Calculated properties

Na3MnCr3S8 in R-3m, no. 166 by r2SCAN => heat of formation -1.18 eV atom⁻¹
Sc2AsS in R-3m, no. 166 by r2SCAN (remark: metallic, and in good metals electrons carry most of the heat) => κe (Wiedemann–Franz, 300 K) 39 W m⁻¹ K⁻¹, B/G ratio 1.46, P-wave velocity VP 6.56 km/s, transverse sound velocity 3.93 km/s, average sound velocity 4.34 km/s, Debye temperature (ΘD) 484 K, κL,min 1.1 W m⁻¹ K⁻¹
MgIrCuGa in F-43m by r2SCAN => nearest-neighbour bond length d(Ir–Ga) 2.63 Å, nearest-neighbour bond length d(Mg–Cu) 2.63 Å, nearest-neighbour bond length d(Mg–Ir) 2.63 Å
Cu3PS4 in P-43m by r2SCAN => onset of interband transitions 1.18 eV, solar absorptivity of the opaque material 69 %, visible light transmittance of a 10 nm film 56 %, ⟨ε2^inter⟩ (800–2500 nm) 1.6
Fr2NaLuBr6 in Fm-3m, no. 225 by r2SCAN+rVV10 => VB1–VB2 splitting 0.00 eV
PrWN3 in R3c, no. 161 by r2SCAN shifted to the HSE06 gap => refractive index n (λ → ∞) 3.26, optical permittivity ε_opt 10.6, n(589 nm) 3.73, birefringence in the long-wavelength limit 0.383, birefringence at a wavelength of 589 nm 0.551, direct absorption onset at α = 1 μm⁻¹ 2.39 eV
Ta4W3Rh in Pmmm, no. 47 by r2SCAN => mean atoms-in-molecules (AIM) basin volume for Ta 14.4 Å^3, mean atoms-in-molecules (AIM) basin volume for W 18.7 Å^3, mean atoms-in-molecules (AIM) basin volume for Rh 18.8 Å^3
Ti4Ga3 in P6/mmm, no. 191 by r2SCAN => plasma frequency 3.79 eV, vF,rms 4.82 ×10⁵ m/s, bulk resistivity × electron mean free path 17.4 ×10⁻¹⁶ Ω m², lowest free-carrier plasma energy 3.07 eV, maximum Drude plasma frequency 4.93 eV, resistivity × MFP along the best axis 10.7 ×10⁻¹⁶ Ω m²
FrYbTe2 in R-3m, no. 166 by r2SCAN+rVV10 => largest on-site spin moment (sphere-integrated) 0.55 μ_B
calcium metavanadate in C2/m, no. 12 by r2SCAN => size of the V NMR quadrupolar coupling CQ 5.76 MHz, position of the highest-frequency peak in the vanadium NQR spectrum 1.14 MHz
La6AgAl in I4/mmm, no. 139 by r2SCAN => bulk modulus B0 38 GPa
SrLaS2F in P4/nmm, no. 129 by r2SCAN => pressure derivative of the band gap -49.8 meV/GPa, calculated ∂Eg/∂(ln V) 2.90 eV, calculated logarithmic volume derivative of the minimum direct bandgap 2.90 eV, bulk modulus (K) 58.3 GPa
CaMgAu2Zn2 in P-3m1, no. 164 by r2SCAN => nearest-neighbour bond length d(Au–Zn) 2.58 Å, nearest-neighbour bond length d(Mg–Zn) 2.92 Å, nearest-neighbour bond length d(Ca–Au) 3.23 Å
DyAgSb2 in P4/nmm, no. 129 by r2SCAN => ⟨ε2^inter⟩ (800–2500 nm) 17
YIrSn2 in Cmcm by r2SCAN => 11 component of the elastic stiffness tensor in Voigt notation 191 GPa, 12 component of the elastic stiffness tensor in Voigt notation 64.9 GPa, 13 component of the elastic stiffness tensor in Voigt notation 114 GPa, 22 component of the elastic stiffness tensor in Voigt notation 134 GPa, 23 component of the elastic stiffness tensor in Voigt notation 80.2 GPa, 33 component of the elastic stiffness tensor in Voigt notation 134 GPa
Sc2Co3Rh in P63/mmc by r2SCAN => bulk modulus B0 147 GPa